| Compound | Theory | Remark | log₁₀ of the desorption rate coefficient in s⁻¹ at 200 °C | log₁₀ of the desorption rate coefficient in s⁻¹ at 300 °C | log₁₀ of the desorption rate coefficient in s⁻¹ at 400 °C |
|---|---|---|---|---|---|
| Si(CH3)3(OC(CF3)(CHC(CF3)(O))) adsorbed on Cu(111) | detailed balance with unit sticking on rev-vdW-DF2 | this method missed its lab check on binding energies | 11.4 | 12.8 | 13.8 |
| adsorbed SiH3Cl on the Mo–Si-terminated t-MoSi2(110) surface (t = tetragonal) | detailed balance with unit sticking on rev-vdW-DF2 | this method missed its lab check on binding energies | -0.3 | 2.6 | 4.6 |
| Al(CH3CH(CH2)CH3)2Br on Al/Sc-terminated Al3Sc(111) | detailed balance with unit sticking on r²SCAN+rVV10//rev-vdW-DF2 | the same calculation in rev-vdW-DF2 missed its lab check on binding energies | -1.8 | 1.8 | 4.3 |
| atomic F adsorbed on Al-terminated θ-CuAl2(001) | detailed balance with unit sticking on rev-vdW-DF2 | this method missed its lab check on binding energies | -45.2 | -34.9 | -27.6 |
| SiI3CH3 on Si-terminated TaSi2(10-12) | detailed balance with unit sticking on rev-vdW-DF2 | this method missed its lab check on binding energies | 10.9 | 11.9 | 12.6 |
| NHNH/Ru(10-11) | detailed balance with unit sticking on RPBE//rev-vdW-DF2 | the same calculation in rev-vdW-DF2 missed its lab check on binding energies | -7.0 | -2.7 | 0.3 |
| SiH3I adsorbed on Si-terminated C49-TiSi2(021) (axes a < c < b) | detailed balance with unit sticking on r²SCAN+rVV10//rev-vdW-DF2 | the same calculation in rev-vdW-DF2 missed its lab check on binding energies; some starts fell apart, so it may be short-lived | 12.8 | 13.4 | 13.7 |
| adsorbed CH2CCHCCH on Ni–Si-terminated NiSi(010) (lattice constants ordered b < a < c) | detailed balance with unit sticking on RPBE//rev-vdW-DF2 | the same calculation in rev-vdW-DF2 missed its lab check on binding energies | -11.2 | -5.6 | -1.6 |
| SiCl2/Mo(110) | detailed balance with unit sticking on rev-vdW-DF2 | this method missed its lab check on binding energies | -15.0 | -9.5 | -5.6 |
| C2H4 adsorbed on Al/Ni-terminated NiAl(110) | detailed balance with unit sticking on optB88-vdW//rev-vdW-DF2 | the same calculation in rev-vdW-DF2 missed its lab check on binding energies | 12.0 | 12.6 | 13.0 |
| CHCOH/Ir(211) | detailed balance with unit sticking on r²SCAN+rVV10//rev-vdW-DF2 | the same calculation in rev-vdW-DF2 missed its lab check on binding energies | -29.1 | -20.8 | -15.0 |
| NbCp(CO)4 adsorbed on Si-terminated NbSi2(10-12) | detailed balance with unit sticking on rev-vdW-DF2 | this method missed its lab check on binding energies; some starts fell apart, so it may be short-lived | 3.0 | 5.9 | 7.9 |
| RuF4/RuSi(110) (CsCl-type, Ru/Si-terminated) | detailed balance with unit sticking on optB88-vdW//rev-vdW-DF2 | the same calculation in rev-vdW-DF2 missed its lab check on binding energies | -24.4 | -16.9 | -11.6 |
| WBr4 on tetragonal WSi2(112) with Si termination | detailed balance with unit sticking on rev-vdW-DF2 | this method missed its lab check on binding energies; the surface itself rearranges | -15.7 | -9.9 | -5.8 |
| Rh(CH2CHCH2)(CO)2/Rh(111) | detailed balance with unit sticking on r²SCAN+rVV10//rev-vdW-DF2 | the same calculation in rev-vdW-DF2 missed its lab check on binding energies; the slab's lower magnetic state isn't used | -21.2 | -14.3 | -9.5 |
| AlH3 on Al-terminated RuAl(100) | detailed balance with unit sticking on optB88-vdW//rev-vdW-DF2 | the same calculation in rev-vdW-DF2 missed its lab check on binding energies | -7.4 | -3.2 | -0.3 |